Task: estimate the transition-state theory on ωB97M-V//r2SCAN+rVV10 result for the reaction O-H* + Ru(PhEt)(Et-chd) → O-Ru(Et-chd)(PhEt·H)* (Ru(PhEt)(Et-chd) = (1-ethyl-1,4-cyclohexadiene)(ethylbenzene)ruthenium) on a-Si₂N₂O (NH₂: 1.7 nm⁻², OH: 3.4 nm⁻², NH: 3.4 nm⁻²) (1.18 nm² cell, gas at 10 Pa) (remark: r2SCAN+rVV10 missed its lab check on sticking probabilities; a higher saddle may lie on the way; a lower path may exist; an unconfirmed saddle; crowded by its periodic images; from a constrained structure, not a true saddle; its edge-sharing tetrahedra may be unusually reactive; one patch of a glass that a learned potential made; the slab has a lower form; with estimated vibrations).
Answer: log10 of the rate constant of the reaction from the adsorbed state in s⁻¹ (250 °C) -6.7

Task: estimate the transition-state theory on r2SCAN+rVV10 result for the reaction [C4H9S]* + HfCl4 → Cl* + [C4H9S]HfCl3 at a full inhibitor layer of butanethiol (bound by BuSH → C4H9S* + ½ H2; 6.1 per nm²) on clean (110) surface of tungsten (1.48 nm² cell, gas at 10 Pa) (remark: not checked against measurements; from a constrained structure, not a true saddle; the final products' energy is unknown; the top may be a constrained point on the way into the layer; with estimated vibrations).
Answer: log10 of the net rate per site in s⁻¹, ignoring competing reactions (150 °C) -44.6, log10 of the net rate per site in s⁻¹, ignoring competing reactions (250 °C) -36.2 and log10 of the net rate per site in s⁻¹, ignoring competing reactions (350 °C) -30.6